With GAM, we obtain for the (11-20) face of beta-diniobium carbide (8.1 Å thin film) a density of states within about 0.2 eV of the Fermi level of 0.786 states/eV per atom. Calculations on ZrS2IBr [P-1] with r2SCAN+D3(BJ) yield a volume of 28.5 Å³/atom. With HSE06, we obtain for Ba4Ca8Al3Pb [Cm] a theoretical band gap of 0.00 eV. Calculations on the (110) face of ordered Mg0.5Cd0.5S0.5Se0.5 [P4/mmm] (16.3 Å thin film) with vdW-DF3-opt1 (remark: doubtful) yield a work function of 5.09 eV. With GGA-PBEsol, we obtain for the (100) face of MgAl2GeN4 [I-42m] (11.3 Å thin film) an ionization energy of 6.02 eV. With GGA-PBEsol, we obtain for the (11-20) surface of RhAl3S6 [R-3] (9.0 Å film) an electron affinity of 5.74 eV. Calculations on Se substituting for P in Cr6AlP [Pm-3] (1 in 4) with optB88-vdW+U yield a density of states within about 0.4 eV of the Fermi level of 0.700 states/eV per atom. With GGA-PBEsol, we obtain for the (101) face of lanthanum oxybromide [P4/nmm] (14.3 Å thin film) a surface energy of 0.82 J/m2. Calculations on the (11-20) face of CeGa2 [P6/mmm] (4.2 Å thin film) with HSE06 yield a net magnetic moment of 0.55 μB/atom. Calculations on the (001) surface of PbTe2 [Pnnm] (4.7 Å film) with GGA-PBEsol yield an ionization energy of 4.69 eV. Calculations on Bi_Nb in K2NbSnO6 [Fm-3m] (sublattice concentration 1/4) with optB86b-vdW (remark: doubtful: it includes the strain energy of another functional's geometry) yield a substitution energy of 7.46 eV. With r2SCAN+SOC, we obtain for the (100) surface of CaMgSb [I4/mmm] (8.8 Å film) a work function of 3.63 eV. With GGA-PBEsol, we obtain for AgAuS2 [C2/m] a formation energy of -0.08 eV/atom. Calculations on the (010) face of barium azide [P21/m] (10.8 Å thin film) with MS1 (remark: doubtful: it includes the strain energy of another functional's geometry) yield a surface energy of 0.29 J/m2. Calculations on a 2D slab of SnPtO4 [C2/m] (3 layers thick) with rVV10 yield an electron affinity of 5.65 eV. With GGA-PBEsol, we obtain for Ga_W^× in InGaWO6 [P-421m] (relative to the pure elements, supercell of 36 atoms) a formation energy of 7.44 eV. With GAM, we obtain for the (100) face of AgSn [I4/m] (15.9 Å thin film) (remark: doubtful: it includes the strain energy of another functional's geometry) a surface energy of 0.35 J/m2. With r2SCAN+rVV10, we obtain for Fe_Pd^× in FeCo2PdNi4 [P-4m2] (periodic cell with 32 atoms) a density of states within about 0.4 eV of the Fermi level of 0.810 states/eV per atom, a spin polarisation near the Fermi level of -66.03 %, a net spin moment of the cell of 41.99 μB and a largest spin moment on one atom of 3.098 μB. With HSE06, we obtain for the (100) face of Li2TlAsS4 [I-42m] (6.6 Å thin film) an electron affinity of 3.56 eV. With GGA-PBEsol, we obtain for Vac_Rb^× in Rb2GeCl4Br2 [I4/mmm] (periodic cell with 36 atoms) a theoretical widest gap near the Fermi level of 1.391 eV and a theoretical gap between filled and empty levels of 0.000 eV. Calculations on the (010) face of Ga3NAsSb [Cm] (5.7 Å thin film) with HSE06 yield an ionization energy of 5.39 eV. With HSE06, we obtain for Si substituting for Sb (site 2 of 4) in Ga5AlAs2Sb4 [Pm] (12.5% Si) a theoretical widest gap near the Fermi level of 0.554 eV and a theoretical gap between filled and empty levels of 0.000 eV. With WC, we obtain for BaSr2Mg3O6 [C2] a theoretical band gap of 2.97 eV. Calculations on TaVCdBr6 [Cm] with MGGAC yield a largest spin moment on one atom of 2.211 μB.